First-principles data

formula  space group  case  functional  remark  result
monoclinic ZrO<sub>2</sub>  -  substitutional Si impurity at the Zr site complexed with a substitutional Si impurity at the Zr site (SiZr–SiZr), charge -1, spin 1/2, about C1 symmetry, nucleus: Zr with 7 O at 2.07 to 2.26 Å, 3.37 Å from the atom with the most spin  DD-PBE0 on HSE06 geometries  this charge is never the stable one  net spin within the atom's Voronoi cell 0.121 electrons
Ir(CH<sub>2</sub>CHCH<sub>2</sub>)<sub>3</sub>(ads) → Ir(CH<sub>2</sub>CHCH<sub>2</sub>)<sub>2</sub>(ads) + CH<sub>2</sub>CHCH<sub>2</sub>(ads) on O-covered Ir(111), initial O coverage 7.4 atoms nm⁻²  -  slab cell with a surface area of 1.61 nm²  optB88-vdW//rev-vdW-DF2  the same calculation in rev-vdW-DF2 missed its lab check on clean surfaces' barriers  reaction barrier measured from the adsorbed reactant 0.36 eV
AlMe2(OiPr) adsorbed on bare hexagonal La2O3(0001)  -  intact molecule, surface coverage 0.83 nm^-2  HSE06-D3//r2SCAN+rVV10  not checked against measurements; counts from the monomer, though the vapour can be largely dimers  adsorption energy E<sub>ads</sub> (negative = exothermic) -3.45 eV
a-InGaZnO (In:Ga:Zn = 1:3:6)  -  In atom (neighbours O at 2.05, 2.07, 2.16 and 2.18 Å; nearest metal Zn at 3.04 Å; 3.99 Å from the defect) at an O vacancy holding one H (charge 0; as H on metal; the missing O was bonded to 2 Ga and 2 Zn; nearest metals Ga at 1.8 Å, Ga at 2.1 Å, Zn at 2.5 Å, Zn at 2.9 Å and Zn at 2.9 Å)  LAK on r2SCAN geometries  a learned potential made the glass; this form is never the stable one in HSE06  s contribution to the local spin moment in the PAW sphere 0.014 electrons; atomic p spin population (PAW sphere) 0.020 electrons; on-site d spin population (PAW sphere) 0.012 electrons
SiH(CH<sub>3</sub>)<sub>3</sub>* → Si(CH<sub>3</sub>)<sub>3</sub>* + H* on Mo(110) already carrying 2.9 × 10¹⁴ (CH<sub>3</sub>)<sub>3</sub>CN/cm²  -  slab cell with a surface area of 1.75 nm²  r2SCAN+rVV10//rev-vdW-DF2  the same calculation in rev-vdW-DF2 missed its lab check on clean surfaces' barriers; any barrier to entering the layer is left out; the saddle is mainly another motion than the bond's breaking  E<sub>TS</sub> − E(gas-phase reactant) -0.03 eV
otherwise H-covered 3C-SiC(001)-2×1  -  reaction CH3* → CH2* + H* (decomposition of an adsorbed fragment; the group's H moves to a surface Si atom that is bonded to its site) at the two atoms of one dimer (Si-CH3 and bare Si), 1.52 nm² cell  HSE06-D3(BJ)//r2SCAN+rVV10  r2SCAN+rVV10 missed its lab check on barriers  forward activation energy 2.33 eV; reverse activation energy 1.75 eV
OH-terminated SiO<sub>2</sub>(101) (α-cristobalite, single silanols, 4.9 OH nm⁻²)  -  etch step (*CH2)(*O)2SiF + H(g) → (*CH2)(*O)SiHF + *O• (H• breaking the Si-O back bond, from the Si side; CH2 in place of one of the site's O neighbours), A<sub>cell</sub> = 1.63 nm²  r2SCAN+rVV10  the saddle may be that of another motion  change Δp in the outward component of the cell's electric dipole moment from the starting surface to the activated complex 0.07 e Å
a-InGaZnO (In:Ga:Zn = 3:1:1)  -  O atom (bonded to 1 In and 2 Ga; 3.78 Å from the defect) at interstitial H (charge -1; as a hydroxyl; nearest metals Ga at 2.4 Å, In at 2.5 Å, In at 2.6 Å, Ga at 2.9 Å and In at 3.1 Å)  LAK on r2SCAN geometries  such values missed their lab check; a learned potential made the glass; it may ionize in a larger cell; metals trap two of the electrons, and in HSE06 such forms are almost never as stable as charge +1; includes a lasting rearrangement of the glass  ¹⁷O QCC (C_Q) 4.83 MHz
gas-phase dissociation PtCl2(tmeda) → PtCl2 + tmeda  -  tmeda: tetramethylethylenediamine  PBE0-D3(BJ)//ωB97X-D3(BJ)  not checked against measurements  bond dissociation energy D_0 3.24 eV
a-Ta<sub>2</sub>O<sub>5</sub> with 4.7 OH/nm²  -  reaction O-H* + O-Ti(OiPr)3* → (O)2Ti(OiPr)2* + iPrOH (later ligand exchange; following O-H* + Ti(OiPr)4 → O-Ti(OiPr)3* + iPrOH; the grafted Ti is bonded to two O and one OH of the surface), in-plane supercell area 1.27 nm²  r2SCAN+rVV10  this method missed its lab check on barriers; one patch of a glass that a learned potential made; the path ends above the lowest product, and the step's own rise may be far lower  max(E<sub>j</sub> − E<sub>i</sub>) over all states i and later states j of the reaction path, including the desorbed state 1.90 eV
outward N diffusion at Al-terminated θ-CuAl<sub>2</sub>(001)  -  adsorbed nitrogen at 9.6 atoms per nm² (7 per cell), only the most loosely bound atom below the surface, moving from its most favorable site between 2.15 and 5 Å deep to the most favorable one at most 2.15 Å deep  rev-vdW-DF2  not checked against measurements; the layer reconstructs the surface, and other reconstructions may be lower; a whole plane shifted sideways, so it may depend on the slab's size; metastable, as a structure with another adatom moved lies lower; a lower minimum on the inner side makes the barrier from there higher; the saddle leads to a state with another adatom moved  energy barrier for the entire pathway, neglecting zero-point vibrational energy 1.20 eV; zero-point vibrational energy (ZPVE) correction to the barrier height -0.03 eV; pre-exponential factor at 300 °C 9.4e+12 s⁻¹
otherwise H-terminated InN(0001)  -  reaction GaCl(g) + NH2* → NH(GaHCl)* (insertion in a surface bond) at a surface In atom, 0.75 ML H coverage, H on an adjacent In, 1.30 nm² surface cell  RPBE//r2SCAN+rVV10  not checked against measurements; other bonds change too; the surface rearranged as it relaxed  reaction energy ΔE, separated reactants → product -0.13 eV
rutile TiO2  P42/mnm  Pd on Ti's site, charge -2, spin 1, about D2h symmetry, nucleus: Pd with 6 O at 2.10 to 2.16 Å, part of the defect and with the most spin  PBEsol on HSE06 geometries  -  net spin within the atom's Voronoi cell 1.067 electrons
amorphous In-Ga-Zn oxide (In:Ga:Zn = 2:1:2)  -  O atom (neighbours Zn at 1.92 Å (which has 4 O), Zn at 1.95 Å (4 O), Zn at 1.96 Å (4 O), In at 2.13 Å (5 O)), defect-free, quenched sample 5, 1 eV broadening, energy scale calibrated to ZnO's measured peak  r2SCAN with half a core hole  not checked against measurements; a learned potential made the glass  O K-edge absorption cross section at the 1st of 4 peaks 1.00 Mb; σ<sub>peak</sub> (O K-edge, 2nd of 4 peaks) 0.90 Mb; O K-edge NEXAFS cross section at the 3rd of 4 maxima 0.87 Mb; O K-edge absorption cross section at the 4th of 4 peaks 0.68 Mb
amorphous gallium-zinc oxide (1:2 Ga:Zn)  -  Zn atom (bonded to 4 O; 3.26 Å from the defect) at interstitial H (charge -1; as H on metal; nearest metals Zn at 1.6 Å, Zn at 1.7 Å, Zn at 2.3 Å, Zn at 2.5 Å and Ga at 2.9 Å)  r²SCAN  not checked against measurements; a learned potential made the glass; usually not the lowest form at this charge; without the cell's charged background, about 0.2 eV higher per unit of positive charge; with the core hole its sign may differ  Zn 1s XPS binding energy shift (initial-state approximation) referenced to the mean of all Zn sites in the defect-free film 0.35 eV; defect-induced initial-state shift in the Zn 1s binding energy of the same atom 0.15 eV
Rh in place of one Si atom 0.6 Å below the Co/Si-terminated CoSi(100) surface  -  -  rev-vdW-DF2  this method missed its lab check on pure metals  E<sub>seg</sub> (vs. equivalent site 4.4 Å deep, negative when this site is preferred) -0.50 eV
β-Ga2O3  C2/m  Be on Ga's site next to C on O's site, charge +1, at a 4-fold site of Ga, 4-fold site of Ga and a 3-fold site of O, C1 symmetry, local vibrational mode: the 2nd highest of 3, shared by the defect's Be and C  r²SCAN  its lab check passed, but had no case like this  change in harmonic wavenumber when the defect's carbon-12 atom is replaced by carbon-13 -6.4 cm-1; ¹⁶O → ¹⁸O isotope shift of the harmonic frequency for an O atom 1.51 Å from the defect Be atom -8.0 cm-1
wurtzite AlN  P6<sub>3</sub>mc  substitutional Ga impurity at the Al site complexed with the N self-interstitial (Ga<sub>Al</sub>–N<sub>i</sub>), charge +1, spin 1, about Cs symmetry, nucleus: N with 3 Al at 1.87 to 1.91 Å and 1 Ga at 1.89 Å, 2.85 Å from the atom with the most spin, mean of 2 alike  HSE  -  PAW-sphere p spin population of the atom 0.021 electrons
ordered Hf<sub>0.5</sub>Zr<sub>0.5</sub>O<sub>2</sub>  Pc  substitutional Sb impurity at the Hf site (SbHf), polar orthorhombic phase, Hf and Zr in alternate (001) planes, charge 0, spin 1/2, about C1 symmetry, nucleus: O with 2 Zr at 2.16 to 2.27 Å, 1 Sb at 2.17 Å and 1 Hf at 2.25 Å, 2.17 Å from the atom with the most spin  r2SCAN on HSE06 geometries  this charge is never the stable one  e²qQ/h for ¹⁷O -2.44 MHz; net spin within the atom's Voronoi cell 0.115 electrons
amorphous indium-zinc oxide (1:3 In:Zn)  -  Zn atom (bonded to 4 O; 3.17 Å from the defect) at interstitial H (charge -1; as a hydroxyl; nearest metals Zn at 2.5 Å, Zn at 2.6 Å, Zn at 2.7 Å, Zn at 2.7 Å and In at 2.9 Å)  r²SCAN  such values missed their lab check; a learned potential made the glass; it may ionize in a larger cell; metals trap two of the electrons, and in HSE06 such forms are almost never as stable as charge +1; includes a lasting rearrangement of the glass  zinc-67 quadrupolar coupling C_Q 14.6 MHz; asymmetry parameter η of the electric field gradient tensor 0.54
ordered In<sub>0.25</sub>Al<sub>0.75</sub>P  P-43m  C interstitial defect (C<sub>i</sub>), ordered alloy  DD-RSH-CAM  a lower state may be missing; this method missed its lab check on levels  zero-phonon line (ZPL) for hole capture at q = 0 1.47 eV; Franck-Condon shift d<sub>FC</sub> for capture of a hole by a center of charge 0 0.19 eV; average vibrational quantum for hole capture by a center of charge 0 48 meV; lower bound to the Huang-Rhys S factor for hole capture at a centre in charge state 0 3.9; classical barrier for nonradiative hole capture in charge state 0 2.23 eV; PL peak position for radiative hole capture by the 0 charge state 1.29 eV
amorphous indium-gallium oxide (1:1 In:Ga)  -  O atom (bonded to 3 In and 1 Ga; 3.44 Å from the defect) at interstitial H (charge -1; as a hydroxyl; nearest metals Ga at 2.4 Å, In at 2.5 Å, In at 2.6 Å, Ga at 3.1 Å and In at 3.2 Å)  HSE06 on r2SCAN geometries  such values missed their lab check; a learned potential made the glass; metals trap two of the electrons, and in HSE06 such forms are almost never as stable as charge +1; includes a lasting rearrangement of the glass  ¹⁷O QCC (C_Q) -2.30 MHz
the reaction Si3H8* → SiH3SiH2SiH2* + H* on Si-terminated IrSi(011) (axes b < a < c) precovered with 8.9 Cl per nm²  -  1.57 nm² cell  RPBE//rev-vdW-DF2  the saddle has no imaginary mode on a rigid slab; DFT didn't follow the whole path  reverse activation energy relative to the separately adsorbed products 1.37 eV
amorphous InGaZnO4 with 6.9 OH per nm²  -  band of the Hf-Cl stretch of Cl bonded to Hf (one mode per cell) at the reacting site after the step O-H* + O-HfCl3* → (O)2HfCl2* + HCl (earlier: HfCl4 binds at O-H and loses Cl as HCl), 1.2 nm² cell  rev-vdW-DF2  one small patch, and a learned potential made the glass; the product may have lower forms  mean length of the bonds involved in the stretch 2.377 Å
isolated Au atom adsorbed on 1L-WS<sub>2</sub> at +1.5% biaxial strain  -  -  transition-state theory on rev-vdW-DF2  the same calculation in r2SCAN+rVV10 missed its lab check on barriers; the prefactor is assumed, and may be tenfold off; only a scale, as the barrier is under 3 kT  single-path hopping rate in the most favourable direction at 25 °C 5.6e+11 s⁻¹; single-path hopping rate in the most favourable direction at 100 °C 1.1e+12 s⁻¹; single-path hopping rate in the most favourable direction at 250 °C 2.8e+12 s⁻¹; single-path hopping rate in the most favourable direction at 400 °C 4.8e+12 s⁻¹
F interstitial in 1:1:2 (In:Ga:Zn) amorphous In-Ga-Zn oxide  -  E<sub>F</sub> − E<sub>CBM</sub> = 0, Δμ = 0 with respect to ½F<sub>2</sub>  HISS  a learned potential made the glass; not checked against measurements  site-to-site variation (standard deviation) of ΔH<sub>f</sub> for the defect with charge -1 0.35 eV
gaseous NbCl4(NHtBu)  -  name: (tert-butylamido)tetrachloroniobium  ωB97M-V//ωB97X-D3(BJ)  -  energy change of the anion on relaxation from the neutral geometry -0.52 eV
Au  Fm-3m  neutral Au vacancy  RPBE on r2SCAN geometries  not checked against measurements  formation energy 0.29 eV
(Ge)(O)(Si)Si dangling-bond center, with the DB on the central Si, near the SiO<sub>2</sub>/Si<sub>0.5</sub>Ge<sub>0.5</sub>(001) interface (Si<sub>0.5</sub>Ge<sub>0.5</sub> coherently strained to Si)  -  0.7 Å into the Si0.5Ge0.5 from interface 2, total charge 0, reaction: Si-H + H′2 → Si-H′ + HH′  HSE  one path at one site in one model; the reactants have a lower arrangement; the products have a lower arrangement; this method missed its lab check  E<sub>FS</sub> − E<sub>IS</sub> 0.11 eV
amorphous indium-zinc oxide (1:5 In:Zn)  -  O atom (neighbours Zn at 1.92 Å (which has 4 O), Zn at 1.93 Å (4 O), Zn at 1.98 Å (4 O), Zn at 2.11 Å (5 O)), quenched sample no. 6, free of defects, convolved with a 1 eV broadening function, energies calibrated on the observed peak of ZnO  r2SCAN with half a core hole  not checked against measurements; a learned potential made the glass  O K-edge absorption cross section at the 1st of 4 peaks 0.89 Mb; σ<sub>peak</sub> (O K-edge, 2nd of 4 peaks) 0.98 Mb; O K-edge NEXAFS cross section at the 3rd of 4 maxima 0.81 Mb; O K-edge absorption cross section at the 4th of 4 peaks 0.45 Mb
an NbOI2-type monolayer of NbOCl2  -  at -2% strain along the metal-oxygen chain axis with the other axis held, in a form with no polar shift, on the polar form's lattice  r2SCAN+rVV10  not checked against measurements; it has no polar well  relative energy vs. the polar state 0.0 meV per 8-atom cell
Al<sub>0.25</sub>Ga<sub>0.75</sub>N capped with SiO<sub>2</sub> on its polar surfaces  -  Al atom (bonded to 4 N at 1.79 to 1.90 Å; 1.8 Å from the defect's centre; 1.5 Å into the Al0.25Ga0.75N from the interface at the N face (000-1) of Al0.25Ga0.75N) at an N dangling bond (backed by two Ga and one Al) (charge -1; 1.0 Å into the Al0.25Ga0.75N from the interface at the N face (000-1) of Al0.25Ga0.75N) in a stack  PBEsol ΔSCF on HSE06 geometries  atoms' shifts narrowly missed their lab check; one small model of the interface; the frozen core made Al's shifts 12% off in test molecules  Al 2p binding energy minus its average over interior sites of the Al<sub>0.25</sub>Ga<sub>0.75</sub>N without the defect -1.16 eV; ΔE<sub>init</sub>(Al 2p) relative to the mean binding energy inside defect-free Al<sub>0.25</sub>Ga<sub>0.75</sub>N -1.29 eV; Al 2p final-state shift vs. the average peak position in the interior of the pristine Al<sub>0.25</sub>Ga<sub>0.75</sub>N 0.13 eV